DFT results

formula & system & method & remark & minimum energy thermochemically required for the reaction at 0 K [eV] \\
\hline
gas-phase dissociative ionization e⁻ + AlCp → Al + Cp⁺ + 2 e⁻ & - & PBE0-D3(BJ)//ωB97X-D3(BJ) & not checked against measurements & 12.22 \\
formation of the MoF$_4$⁺/Cl⁻ ion pair in electron collisions with free MoF$_4$Cl molecules & - & B2GP-PLYP-D3(BJ)//ωB97X-D3(BJ) & not checked against measurements & 8.63 \\
gas-phase dissociative ionization e⁻ + SnHMe2 → SnHMe + CH3⁺ + 2 e⁻ & - & ωB97M-V//ωB97X-D3(BJ) & not checked against measurements & 11.46 \\
the gas-phase dissociative electron attachment e⁻ + CH2(SiMe3)2 → CH2SiMe3⁻ + SiMe3 & parent molecule: bis(trimethylsilyl)methane & B2GP-PLYP-D3(BJ)//ωB97X-D3(BJ) & not checked against measurements & 3.10 \\
gas-phase dissociative electron attachment e⁻ + CuCp(CO) → CuCp⁻ + CO & - & B2GP-PLYP-D3(BJ)//ωB97X-D3(BJ) & not checked against measurements; a structure keeps a stray imaginary mode & 1.40 \\
gas-phase dissociative ionization e⁻ + InHEt → InEt + H⁺ + 2 e⁻ & - & PBE0-D3(BJ)//ωB97X-D3(BJ) & not checked against measurements & 15.07 \\
gas-phase dissociative electron attachment e⁻ + InMe2(Me-amd) → InMe2⁻ + Me-amd & Me-amd: N,N'-dimethylacetamidinato & r2SCAN-D4//ωB97X-D3(BJ) & not checked against measurements & 2.22 \\
gas-phase dissociative ionization e⁻ + SiCl2(SMe) → SiCl(SMe) + Cl⁺ + 2 e⁻ & - & PBE0-D3(BJ)//ωB97X-D3(BJ) & not checked against measurements & 15.95 \\
the gas-phase dissociative electron attachment e⁻ + YMe3 → YMe2⁻ + CH3 & - & PBE0-D3(BJ)//ωB97X-D3(BJ) & not checked against measurements & 1.88 \\
gas-phase reaction e + C$_2$HF → C$_2$F + H⁺ + 2e & parent molecule: fluoroacetylene & ωB97M-V//ωB97X-D3(BJ) & - & 19.11 \\
the gas-phase dissociative ionization e⁻ + AlFCl2 → AlCl2 + F⁺ + 2 e⁻ & - & ωB97M-V//ωB97X-D3(BJ) & not checked against measurements & 24.05 \\
Ir(OAc)$_2$⁻ formation through loss of neutral OAc in DEA to gaseous Ir(OAc)$_3$ & - & ωB97M-V//ωB97X-D3(BJ) & not checked against measurements & 2.29 \\
gas-phase H⁺ formation via e⁻ + SiH$_2$=NH → H⁺ + SiHNH + 2e⁻ & parent molecule: silanimine & CCSD(T)//ωB97X-D3(BJ) & not checked against measurements & 17.02 \\
gas-phase dissociative ionization e⁻ + AlH(NHtBu) → AlH⁺ + NHtBu + 2 e⁻ & - & B2GP-PLYP-D3(BJ)//ωB97X-D3(BJ) & not checked against measurements & 10.98 \\
reaction SiFCl$_2$Br(g) + e⁻ → SiCl$_2$Br⁺(g) + F(g) + 2e⁻ & - & r2SCAN-D4//ωB97X-D3(BJ) & not checked against measurements & 14.24 \\
gas-phase dissociative electron attachment e⁻ + SiMe(NH2) → SiMe + NH2⁻ & - & ωB97M-V//ωB97X-D3(BJ) & not checked against measurements & 3.91 \\
formation of the NbCl$_4$⁺/F⁻ ion pair in electron collisions with free NbFCl$_4$ molecules & - & ωB97M-V//ωB97X-D3(BJ) & not checked against measurements & 9.00 \\
gas-phase reaction e + NCO → CN + O⁺ + 2e & parent molecule: the neutral radical of the isocyanato ligand & PBE0-D3(BJ)//ωB97X-D3(BJ) & not checked against measurements & 20.01 \\
the gas-phase dissociative electron attachment e⁻ + AuCl(N2) → Au(N2) + Cl⁻ & - & PBE0-D3(BJ)//ωB97X-D3(BJ) & not checked against measurements; a ligand is only loosely held, with no true bond & 0.64 \\
gas-phase ion-pair formation e⁻ + Co(CO)(NO)(SMe2) → Co(CO)(SMe2)⁺ + NO⁻ + e⁻ & - & r2SCAN-D4//ωB97X-D3(BJ) & not checked against measurements & 8.33 \\
dissociative attachment process e + CCl$_2$I → Cl⁻ + CClI in the gas phase & - & PBE0-D3(BJ)//ωB97X-D3(BJ) & not checked against measurements & -0.30 \\
gas-phase ion-pair formation e⁻ + Re(OMe) → Re⁺ + OCH3⁻ + e⁻ & - & r2SCAN-D4//ωB97X-D3(BJ) & not checked against measurements & 8.95 \\
gas-phase dissociative electron attachment e⁻ + InMe2Br → InMe2⁻ + Br & - & B2GP-PLYP-D3(BJ)//ωB97X-D3(BJ) & not checked against measurements & 2.58 \\
process e⁻ + CF$_3$CN → CF$_3$ + CN⁻ (dissociative attachment, gas phase) & parent molecule: trifluoroacetonitrile & ωB97M-V//ωB97X-D3(BJ) & not checked against measurements & 0.93 \\
gas-phase dissociative electron attachment e⁻ + RuCpH(CO) → RuCpH⁻ + CO & - & r2SCAN-D4//ωB97X-D3(BJ) & not checked against measurements; a ground state's spin is unsure & 1.92 \\
reaction CF$_3$CH$_2$OH(g) + e⁻ → CF$_2$CH$_2$OH⁺(g) + F(g) + 2e⁻ & parent molecule: 2,2,2-trifluoroethanol & r2SCAN-D4//ωB97X-D3(BJ) & - & 13.16 \\
the gas-phase dissociative ionization e⁻ + RuCp(SiH3)(CO)2 → RuCp(SiH3)(CO)⁺ + CO + 2 e⁻ & - & ωB97M-V//ωB97X-D3(BJ) & not checked against measurements & 8.99 \\
formation of the SiClBr⁺/H⁻ ion pair in electron collisions with free SiHClBr molecules & - & PBE0-D3(BJ)//ωB97X-D3(BJ) & not checked against measurements & 10.76 \\
gas-phase dissociative ionization e⁻ + ZrCpMe3 → ZrMe3 + Cp⁺ + 2 e⁻ & - & PBE0-D3(BJ)//ωB97X-D3(BJ) & not checked against measurements & 12.58 \\
the gas-phase ion-pair formation e⁻ + IrOCl2 → IrCl2⁺ + O⁻ + e⁻ & - & ωB97M-V//ωB97X-D3(BJ) & not checked against measurements & 12.60 \\
gas-phase dissociative ionization e⁻ + SnMeI2 → SnI2 + CH3⁺ + 2 e⁻ & - & PBE0-D3(BJ)//ωB97X-D3(BJ) & not checked against measurements & 11.11 \\
the gas-phase dissociative electron attachment e⁻ + WF3(OH) → WF3 + OH⁻ & - & CCSD(T)//ωB97X-D3(BJ) & not checked against measurements; a ground state's spin is unsure & 2.82 \\